LAK on r²SCAN geometries gives Si₃Ge in the P-4m2 structure with phosphorus substituting for 12.5% of the germanium (1.5×10²¹ dopant atoms per cm³) (non-SOC calculation, ordered alloy host at its undoped r2SCAN lattice constants, periodic neutral impurity array) (remark: not checked against measurements; the sampled k-points may miss some valleys) a Fermi level relative to the conduction band minimum of 0.494 eV.
rev-vdW-DF2 predicts that Rh/Rh(211) (1.07 nm² surface supercell) has a φ (coverage 16.9 nm⁻²) of 5.16 eV and an average QTAIM (Bader) charge per adsorbate at 16.9 nm⁻² of -0.03 e.
r²SCAN+rVV10 gives the reaction N-H* + InMe3 → N-InMe2* + CH4 (first ligand exchange) on NH₂/H-terminated Si(100)-(2×1), one of each per dimer, with all NH₂ groups on the same side of the dimer row (surface cell area 1.18 nm²) (remark: this method missed its lab check on barriers) a surface reaction barrier from the adsorbed reactant, E_act of 0.99 eV, an E_TS relative to separated reactants of 0.01 eV and a barrier for the back reaction of the adsorbed products of 1.64 eV.
HSE06 (partly with r²SCAN force constants) + T-matrix and Boltzmann transport gives indium-site arsenic (AsIn) in zinc-blende InP (neutral point defects, number density 1·10²⁰ cm⁻³) (remark: the same calculation in r2SCAN missed its lab check; from a small supercell, whose images affect the defect strongly) a phonon thermal conductivity at 200 K of 22.5 W m-1 K-1, a phonon thermal conductivity at 400 K of 14.3 W m-1 K-1 and a phonon thermal conductivity at 600 K of 10.5 W m-1 K-1.